Calculated properties

Mg at the symmetric Σ5 (210)[001] tilt GB in Mo (bcc), substituting for Mo, 1.13 solute atoms per nm² by r2SCAN → nearest-neighbour Mg–Mo spacing (minimum) 2.87 angstrom, QTAIM (Bader) atomic charge of the Mg solute 1.57 e, solute-induced expansion normal to the boundary (relative to the clean boundary) 0.02 angstrom